Simulation summary

| Compound | Symmetry | System | Functional | Remark | Result |
|---|---|---|---|---|---|
| AgAuSc | - | (110)-oriented film, thickness ≈ 7 Å, Cu substituted for the outermost Ag | GAM | - | work function 3.84 eV |
| corundum-type Ti₂O₃ | - | Hf(Ti), 1 out of 16 | r2SCAN | doubtful: the average over energy may be far from the value at the Fermi level itself, and can even change the other way | density of states within about 0.4 eV of the Fermi level 0.546 states/eV per atom |
| (11-20)-oriented Cu₂NiLa surface | R3m, #160 | thickness t = 4.1 Å | HSE06 | - | density of states within about 0.2 eV of the Fermi level 0.437 states/eV per atom |
| SnGe5 | P1 | - | CAM-B3LYP | doubtful | calculated widest gap near the Fermi level 2.127 eV; calculated gap between filled and empty levels 2.127 eV |